| Crystal | Case | Functional | Remark | Result |
|---|---|---|---|---|
| mono-H-terminated Si(111), one H per top-layer Si | etch step (*Si)2SiF2 + HCl(g) → (*Si)SiClF2 + *SiH (HCl breaking the Si-Si back bond; once the site has reacted with 1 HF), 1.15 nm² slab cell | HSE06-D3(BJ)//r²SCAN+rVV10 | not checked against measurements | adsorption energy before reaction (negative if bound) -0.23 eV; reaction energy (from the separated reactants to the product) -0.61 eV |
| α-cristobalite SiO2(101) with 4.9 single silanols per nm² | etch step (*O)3SiCl + H2O(g) → (*O)3Si(OH) + HCl(g) (H2O replacing Cl), 1.63 nm² cell | r²SCAN+rVV10 | not checked against measurements | adsorption energy before reaction (negative if bound) -0.75 eV; reaction energy (from the separated reactants to the separated products) -0.21 eV; reaction energy (from the separated reactants to the adsorbed products, before desorption) -0.65 eV; desorption energy of the gaseous product 0.44 eV |